{"compound": "RuLa₂CaO₆", "space_group": "P2₁/c, no. 14", "method": "r2SCAN", "B/G": 3.05, "speed of longitudinal sound waves [km s⁻¹]": 5.84, "transverse wave speed cT [km s⁻¹]": 2.79, "mean sound speed [km s⁻¹]": 3.14, "Debye temperature TD [K]": 391, "theoretical minimum κL [W m-1 K-1]": 1.1}